First-principles data

Q: What does DFT-HSE06 give for a (10-10)-oriented Ag3Y3Si2Ge surface (P-62m) (12.1 Å film)?
A: The average DOS within approximately ±0.2 eV of the Fermi level is 0.119 states/eV per atom.

Task: estimate the MS-PBEl result for the (100) surface of BaPdSi3 (I4mm) (8.7 Å film) (remark: doubtful).
Answer: average DOS within approximately ±0.2 eV of the Fermi level 0.371 states/eV per atom

Q: What does BEEF-vdW give for a film, in (100) orientation, of Pd2SrP4 (about 10 Å thick (on the ordered crystal's own axes))?
A: The average DOS within approximately ±0.2 eV of the Fermi level is 0.171 states/eV per atom.

Q: What does MVS give for a (10-10)-oriented V2ScB6 surface (P6/mmm) (9.1 Å film)?
A: The average DOS within approximately ±0.2 eV of the Fermi level is 0.318 states/eV per atom.

Q: What does DFT (LDA) give for the (100) surface of CaNiCN (P4/nmm) (8.6 Å film)?
A: The average DOS within approximately ±0.2 eV of the Fermi level is 0.420 states/eV per atom.

Task: estimate the DFT-PBEsol result for a (010)-oriented TiNi surface (Pnma) (6.1 Å film).
Answer: average DOS within approximately ±0.2 eV of the Fermi level 1.296 states/eV per atom

Task: estimate the DFT-HSE06 result for a (110)-oriented IrSc2Mg surface (P4/mmm) (13.2 Å film).
Answer: average DOS within approximately ±0.2 eV of the Fermi level 0.479 states/eV per atom

Q: What does DFT-r2SCAN give for PtSn4-type Sn4Ir (remark: doubtful)?
A: The average DOS within approximately ±0.2 eV of the Fermi level is 0.357 states/eV per atom.

Q: What does HISS give for a film, in (10-10) orientation, of Y3PSe2 (about 14 Å thick ({211} on the underlying cubic axes), with In for the outermost Y)?
A: The average DOS within approximately ±0.2 eV of the Fermi level is 0.175 states/eV per atom.

Q: What does rMS-RPBEl give for a (110)-oriented RhZrHf4 surface (P4/mmm) (9.1 Å film)?
A: The average DOS within approximately ±0.2 eV of the Fermi level is 1.051 states/eV per atom.

Q: What does MS-B86bl give for a (110)-oriented SnAuMg2 surface (P4/mmm) (9.2 Å film) (remark: doubtful)?
A: The average DOS within approximately ±0.2 eV of the Fermi level is 0.387 states/eV per atom.

Q: What does WC give for a (0001)-oriented GaCo2Ge2 surface (P-3m1) (18.9 Å film)?
A: The average DOS within approximately ±0.2 eV of the Fermi level is 0.398 states/eV per atom.